Computed values

Ga2SSe2 in I41md was studied in PBEsol, where its CBM effective mass equals 0.20 m_0. CaZn4S5 in I-4m2 was studied in PBEsol, where its CBM effective mass equals 0.20 m_0. Within PBEsol, Al5PSb4 in I-4 (remark: doubtful) is found to have a CBM effective mass of 0.33 m_0. K2Na2TiTe4 in C222 was studied in TM (remark: doubtful), where its CBM effective mass equals 3.06 m_0. Within PBEsol, Na2InNbO4 in I-42m is found to have a CBM effective mass of 0.60 m_0. ordered BeZn2STe1.5Se0.5 in C2 was studied in r2SCAN, where its CBM effective mass equals 0.21 m_0. Ag2PbGeCl6 in R3 was studied in EV93, where its CBM effective mass equals 1.04 m_0. Within LDA, SrCaSn3O8 in Cm is found to have a CBM effective mass of 0.35 m_0. Mg5ZnSe6 in Cm was studied in PBEsol, where its CBM effective mass equals 0.17 m_0. CdTlGaSe2Te2 in C2 was studied in r2SCAN (remark: doubtful), where its CBM effective mass equals 0.13 m_0. Within TASK, Mg3BN3 in P4/mmm (started as P4/mmm) is found to have a CBM effective mass of 0.36 m_0. LiHfPtTl in F-43m was studied in WC, where its CBM effective mass equals 1.22 m_0. Within WC, MgPb2SSe2 in P3m1 is found to have a CBM effective mass of 0.24 m_0. LiLuNiSn in F-43m was studied in LDA, where its CBM effective mass equals 0.72 m_0. RbGaO2 in I-42d was studied in SCAN, where its CBM effective mass equals 0.36 m_0. Within optPBE-vdW, Ba2YAuO6 in Fm-3m (remark: doubtful) is found to have a CBM effective mass of 0.49 m_0.